Fm-3m SrF2(110) on R-3m Ba3As2O8(01-12) by r2SCAN+rVV10 => interface separation energy 0.965 J/m2, shortest distance across the interface 2.37 angstrom, interface dipole -0.550 eV
Ba2SrWO6 (C2/m) by r2SCAN => E_f -3.00 eV atom⁻¹